Crystal & Space group & Theory & Result \\
\hline
MgCdSi2As4 & I-4 & r2SCAN & 4d-projected electron count per Cd site in the occupied bands 10; barycentre of the filled part of the Cd 4d band referenced to the valence band edge Ev -8.31 eV; 3p-projected electron count per Si site in the occupied bands 2.4; 4s-projected electron count per As site in the occupied bands 1.6; barycentre of the filled part of the As 4s band referenced to the valence band edge Ev -10.67 eV; 4p-projected electron count per As site in the occupied bands 4.1 \\
BaZnAsF & P4/nmm & r2SCAN & 4p-projected electron count per As site in the occupied bands 4.7; barycentre of the filled part of the As 4p band referenced to the valence band edge Ev -2.21 eV; 2p-projected electron count per F site in the occupied bands 5.7; barycentre of the filled part of the F 2p band referenced to the valence band edge Ev -5.60 eV \\
C₁₂H₁₇NS₂ & P2₁ & r2SCAN+rVV10 & 2p-projected electron count per C site in the occupied bands 2.9; barycentre of the filled part of the C 2p band referenced to the valence band edge Ev -5.42 eV; 1s-projected electron count per H site in the occupied bands 0.7; barycentre of the filled part of the H 1s band referenced to the valence band edge Ev -6.02 eV; 2p-projected electron count per N site in the occupied bands 3.9; barycentre of the filled part of the N 2p band referenced to the valence band edge Ev -4.29 eV \\
LiAgBr₂ & P4̄m2 & r2SCAN+rVV10 & 4d-projected electron count per Ag site in the occupied bands 9.9; barycentre of the filled part of the Ag 4d band referenced to the valence band edge Ev -2.00 eV; 4p-projected electron count per Br site in the occupied bands 5.6; barycentre of the filled part of the Br 4p band referenced to the valence band edge Ev -2.39 eV \\
ScMn₂Pd₅ & I4/mmm & r2SCAN & 3d-projected electron count per Sc site in the occupied bands 1.7; occupied Sc 3d band centre relative to EF -2.68 eV; 3d-projected electron count per Mn site in the occupied bands 5.4; occupied Mn 3d band centre relative to EF -3.29 eV; 4d-projected electron count per Pd site in the occupied bands 9.4; occupied Pd 4d band centre relative to EF -3.02 eV \\
Ag₃InTiS₄ & P4̄3m & r2SCAN+rVV10 & 4d-projected electron count per Ag site in the occupied bands 9.8; barycentre of the filled part of the Ag 4d band referenced to the valence band edge Ev -3.57 eV; 5s-projected electron count per In site in the occupied bands 1.8; barycentre of the filled part of the In 5s band referenced to the valence band edge Ev -2.75 eV; 5p-projected electron count per In site in the occupied bands 0.9; 3d-projected electron count per Ti site in the occupied bands 2.8 \\
Mg₄Pt₅Ga & P4/mmm & r2SCAN & 5d-projected electron count per Pt site in the occupied bands 9.3; occupied Pt 5d band centre relative to EF -3.54 eV; 4s-projected electron count per Ga site in the occupied bands 1.1; occupied Ga 4s band centre relative to EF -8.36 eV; 4p-projected electron count per Ga site in the occupied bands 2.4; occupied Ga 4p band centre relative to EF -5.16 eV \\
C₆H₄Cl₃NO₂S & P2₁/c & r2SCAN+rVV10 & 2p-projected electron count per N site in the occupied bands 3.1; barycentre of the filled part of the N 2p band referenced to the valence band edge Ev -4.71 eV; 3p-projected electron count per S site in the occupied bands 1.5; barycentre of the filled part of the S 3p band referenced to the valence band edge Ev -6.85 eV; 3p-projected electron count per Cl site in the occupied bands 4.9; barycentre of the filled part of the Cl 3p band referenced to the valence band edge Ev -2.71 eV \\
Mg5InSn3 & P63/mcm & r2SCAN & 5s-projected electron count per In site in the occupied bands 1.6; occupied In 5s band centre relative to EF -5.02 eV; 5p-projected electron count per In site in the occupied bands 2.3; occupied In 5p band centre relative to EF -3.69 eV; 5s-projected electron count per Sn site in the occupied bands 1.8; occupied Sn 5s band centre relative to EF -7.31 eV \\
MgAu₆Zn₈ & R3̄ & r2SCAN & 5d-projected electron count per Au site in the occupied bands 9.8; occupied Au 5d band centre relative to EF -5.13 eV; 3d-projected electron count per Zn site in the occupied bands 10; occupied Zn 3d band centre relative to EF -7.46 eV \\
TlCoPaS3 & Cmcm & r2SCAN & 5f-projected electron count per Pa site in the occupied bands 1.8; occupied Pa 5f band centre relative to EF -1.90 eV; 3p-projected electron count per S site in the occupied bands 4.4; occupied S 3p band centre relative to EF -4.15 eV \\
NbOF₃ & P1̄ & r2SCAN+rVV10 & 4d-projected electron count per Nb site in the occupied bands 2.3; barycentre of the filled part of the Nb 4d band referenced to the valence band edge Ev -3.33 eV; 2p-projected electron count per O site in the occupied bands 4.7; barycentre of the filled part of the O 2p band referenced to the valence band edge Ev -1.57 eV; 2p-projected electron count per F site in the occupied bands 5.5; barycentre of the filled part of the F 2p band referenced to the valence band edge Ev -2.23 eV \\
CaAgBiF₆ & P4₂nm & r2SCAN & 4d-projected electron count per Ag site in the occupied bands 10; barycentre of the filled part of the Ag 4d band referenced to the valence band edge Ev -0.79 eV; 6s-projected electron count per Bi site in the occupied bands 1.9; barycentre of the filled part of the Bi 6s band referenced to the valence band edge Ev -8.31 eV; 6p-projected electron count per Bi site in the occupied bands 0.9; barycentre of the filled part of the Bi 6p band referenced to the valence band edge Ev -5.24 eV \\
La₄RhPTe₂ & P2/m & r2SCAN+rVV10 & 5d-projected electron count per La site in the occupied bands 2.0; 4f-projected electron count per La site in the occupied bands 0.2; occupied La 4f band centre relative to EF -2.26 eV; 4d-projected electron count per Rh site in the occupied bands 8.4; occupied Rh 4d band centre relative to EF -2.59 eV; 3p-projected electron count per P site in the occupied bands 3.8 \\
LuScIn & P6₃/mmc & r2SCAN & 5d-projected electron count per Lu site in the occupied bands 2.1; occupied Lu 5d band centre relative to EF -1.72 eV; 4f-projected electron count per Lu site in the occupied bands 14; occupied Lu 4f band centre relative to EF -5.16 eV; 3d-projected electron count per Sc site in the occupied bands 1.8; occupied Sc 3d band centre relative to EF -1.38 eV \\
RbGd₂CuSeS₃ & Cmcm & r2SCAN & 4p-projected electron count per Rb site in the occupied bands 6.0; barycentre of the filled part of the Rb 4p band referenced to the valence band edge Ev -10.81 eV; 5d-projected electron count per Gd site in the occupied bands 1.8; 4f-projected electron count per Gd site in the occupied bands 7.1; barycentre of the filled part of the Gd 4f band referenced to the valence band edge Ev -5.15 eV; 3d-projected electron count per Cu site in the occupied bands 9.7 \\
RbLi₂H₃ & I4/mmm & r2SCAN & 4p-projected electron count per Rb site in the occupied bands 6.0; barycentre of the filled part of the Rb 4p band referenced to the valence band edge Ev -11.22 eV; 1s-projected electron count per H site in the occupied bands 1.6; barycentre of the filled part of the H 1s band referenced to the valence band edge Ev -2.24 eV \\
Co4Pt5 & I4/mmm & r2SCAN & 3d-projected electron count per Co site in the occupied bands 7.6; occupied Co 3d band centre relative to EF -2.93 eV; 5d-projected electron count per Pt site in the occupied bands 9.0; occupied Pt 5d band centre relative to EF -3.66 eV \\
SrGdAuSe₃ & Cmcm & r2SCAN+rVV10 & 5d-projected electron count per Gd site in the occupied bands 1.9; 4f-projected electron count per Gd site in the occupied bands 7.1; barycentre of the filled part of the Gd 4f band referenced to the valence band edge Ev -5.09 eV; 5d-projected electron count per Au site in the occupied bands 9.6; barycentre of the filled part of the Au 5d band referenced to the valence band edge Ev -3.99 eV; 4p-projected electron count per Se site in the occupied bands 4.9 \\
YRh₆Si₄ & P6̄m2 & r2SCAN & 4d-projected electron count per Y site in the occupied bands 2.0; occupied Y 4d band centre relative to EF -3.03 eV; 4d-projected electron count per Rh site in the occupied bands 8.4; occupied Rh 4d band centre relative to EF -3.06 eV; 3p-projected electron count per Si site in the occupied bands 2.7; occupied Si 3p band centre relative to EF -4.37 eV \\
SrEuO(BO3) & Pnma & r2SCAN & 5d-projected electron count per Eu site in the occupied bands 1.1; barycentre of the filled part of the Eu 5d band referenced to the valence band edge Ev -2.97 eV; 4f-projected electron count per Eu site in the occupied bands 6.2; barycentre of the filled part of the Eu 4f band referenced to the valence band edge Ev -0.95 eV; 2p-projected electron count per B site in the occupied bands 1.0; barycentre of the filled part of the B 2p band referenced to the valence band edge Ev -4.88 eV \\
C12H8CuN4S2 & C2/c & r2SCAN+rVV10 & 3d-projected electron count per Cu site in the occupied bands 9.2; barycentre of the filled part of the Cu 3d band referenced to the valence band edge Ev -2.65 eV; 2p-projected electron count per C site in the occupied bands 2.6; barycentre of the filled part of the C 2p band referenced to the valence band edge Ev -5.15 eV; 2p-projected electron count per N site in the occupied bands 3.7; barycentre of the filled part of the N 2p band referenced to the valence band edge Ev -4.44 eV \\
ScTaIr6 & P4/mmm & r2SCAN & 3d-projected electron count per Sc site in the occupied bands 2.0; occupied Sc 3d band centre relative to EF -2.61 eV; 5d-projected electron count per Ta site in the occupied bands 3.9; occupied Ta 5d band centre relative to EF -3.61 eV; 5d-projected electron count per Ir site in the occupied bands 7.9; occupied Ir 5d band centre relative to EF -3.14 eV \\
Sc₆PtAs₂S₃ & C2/m & r2SCAN & 4p-projected electron count per As site in the occupied bands 4.1; occupied As 4p band centre relative to EF -3.25 eV; 3p-projected electron count per S site in the occupied bands 4.8; occupied S 3p band centre relative to EF -5.16 eV \\
K₂OsO₂Br₄ & I4/mmm & r2SCAN+rVV10 & 3p-projected electron count per K site in the occupied bands 6.0; barycentre of the filled part of the K 3p band referenced to the valence band edge Ev -12.40 eV; 5d-projected electron count per Os site in the occupied bands 5.6; barycentre of the filled part of the Os 5d band referenced to the valence band edge Ev -4.00 eV; 2p-projected electron count per O site in the occupied bands 4.6; barycentre of the filled part of the O 2p band referenced to the valence band edge Ev -3.16 eV \\
Mo₂Cr & Cmcm & r2SCAN & 4d-projected electron count per Mo site in the occupied bands 5.2; occupied Mo 4d band centre relative to EF -2.91 eV; 3d-projected electron count per Cr site in the occupied bands 5.1; occupied Cr 3d band centre relative to EF -2.29 eV \\
C₁₉H₁₉FeN & P2₁ & r2SCAN+rVV10 & 2p-projected electron count per N site in the occupied bands 3.6; barycentre of the filled part of the N 2p band referenced to the valence band edge Ev -3.72 eV; 1s-projected electron count per H site in the occupied bands 0.7; barycentre of the filled part of the H 1s band referenced to the valence band edge Ev -6.43 eV; 3d-projected electron count per Fe site in the occupied bands 6.7; barycentre of the filled part of the Fe 3d band referenced to the valence band edge Ev -0.61 eV \\
SrIn₂Ga & Amm2 & r2SCAN & 4p-projected electron count per Ga site in the occupied bands 2.2; occupied Ga 4p band centre relative to EF -2.84 eV \\
Cd₂FeNpO₆ & P1̄ & r2SCAN+U & 4d-projected electron count per Cd site in the occupied bands 9.9; barycentre of the filled part of the Cd 4d band referenced to the valence band edge Ev -8.38 eV; 3d-projected electron count per Fe site in the occupied bands 6.1; barycentre of the filled part of the Fe 3d band referenced to the valence band edge Ev -3.51 eV; 6d-projected electron count per Np site in the occupied bands 1.8; barycentre of the filled part of the Np 6d band referenced to the valence band edge Ev -5.12 eV \\
C₁₆H₂₈N₂NiO₁₀S₄ & P1̄ & r2SCAN+rVV10 & 2p-projected electron count per N site in the occupied bands 3.3; barycentre of the filled part of the N 2p band referenced to the valence band edge Ev -7.94 eV; 1s-projected electron count per H site in the occupied bands 0.6; barycentre of the filled part of the H 1s band referenced to the valence band edge Ev -6.44 eV; 3d-projected electron count per Ni site in the occupied bands 8.7; barycentre of the filled part of the Ni 3d band referenced to the valence band edge Ev -1.06 eV \\
TlHoS₂ & R3̄m & r2SCAN+rVV10 & 6s-projected electron count per Tl site in the occupied bands 1.9; barycentre of the filled part of the Tl 6s band referenced to the valence band edge Ev -4.63 eV; 6p-projected electron count per Tl site in the occupied bands 0.9; 5d-projected electron count per Ho site in the occupied bands 1.8; 3p-projected electron count per S site in the occupied bands 4.7; barycentre of the filled part of the S 3p band referenced to the valence band edge Ev -2.65 eV \\
Zr6Co7Al16 & Fm-3m & r2SCAN & 4d-projected electron count per Zr site in the occupied bands 3.2; occupied Zr 4d band centre relative to EF -2.00 eV; 3d-projected electron count per Co site in the occupied bands 8.0; occupied Co 3d band centre relative to EF -1.94 eV; 3p-projected electron count per Al site in the occupied bands 2.3; occupied Al 3p band centre relative to EF -3.67 eV \\